| Crystal | Space group | System | Method | Remark | ⁵¹V quadrupolar coupling constant [MHz] |
|---|---|---|---|---|---|
| 4H-SiC | P63mc | Cl on C's site next to vanadium (V, which isn't a vacancy) on Si's site, 4H polytype, charge +2, spin 1, on the quasi-cubic site of C and the quasi-cubic site of Si, about C3v symmetry, nucleus: V with 4 C at 1.98 to 2.41 Å and 1 Cl at 2.35 Å, part of the defect and with the most spin | DD-PBE0 on HSE06 geometries | not checked against measurements | -4.68 |
| zinc-blende GaAs | - | substitutional vanadium impurity at the gallium site, charge -1, spin 3/2, about C3v symmetry, nucleus: V with 4 As at 2.50 to 2.51 Å, part of the defect and with the most spin | DD-PBE0 on HSE06 geometries | not checked against measurements | 5.80 |
| diamond (C) | - | substitutional vanadium, charge -1, spin 1, about Td symmetry, nucleus: V with 12 C at 1.82 to 2.57 Å, part of the defect and with the most spin | HSE | not checked against measurements | 0.00 |